Simulation summary

Calculations on V-doped SiGe (F-43m, 6.25% of Si sites substituted, 1.5×10²¹ cm⁻³) (ordered alloy, periodic dopants in charge state q = 0, undoped lattice parameters from r2SCAN, w/o SOC) with HSE06 on r2SCAN geometries (remark: not checked against measurements; its carriers are neither clearly free nor bound; the valence band edge is ill-defined) yield a band centre of the majority-spin V d states in the conduction band above the VBM of 1.51 eV, a majority-spin conduction-band V d level, bottom relative to E_VBM of 1.46 eV, an upper band edge of the majority-channel V d states in the conduction band relative to the VBM of 1.60 eV, a percent occupancy of the majority-spin V d resonant level in the conduction band of 0.0 % and a share on V of the majority-spin V d level in the conduction band of 53 %.